Computed values

formula	space group	case	method	remark	association energy for Mg_Hf^0 + v_O^+2 -> (Mg_Hf–v_O)^+2 (positive = bound) [eV]
HfO2	Pca21	Mg on Hf's site next to a vacancy of O	PBE0	the host may rearrange around Mg_Hf–v_O(+2); the host may rearrange around Mg_Hf(0)	1.59